[HSE06] ScSbSTe2 [Cm] (remark: doubtful: it includes the strain energy of another functional's geometry): formation enthalpy = -0.44 eV per atom
[HSE06] Ti2P [Pnma] (remark: doubtful: it includes the strain energy of another functional's geometry): formation enthalpy = -1.19 eV per atom
[PBEsol] TaNbV2S6 [R3]: formation enthalpy = -1.02 eV per atom
[LDA] MoTi5ZrN7 [R3m] (remark: doubtful: it includes the strain energy of another functional's geometry): formation enthalpy = -2.16 eV per atom
[PET-OMat-S (machine-learned potential)] DyRu2Si2 [I4/mmm]: formation enthalpy = -0.89 eV per atom
[HSE06] NbZrTi2O8 [P422] (remark: doubtful: it includes the strain energy of another functional's geometry): formation enthalpy = -3.15 eV per atom
[r2SCAN] WNb [R-3m]: formation enthalpy = 0.44 eV per atom
[PET-MAD-S 1.6 (machine-learned potential)] Pt3PdIn2 [P4/mmm]: formation enthalpy = -0.35 eV per atom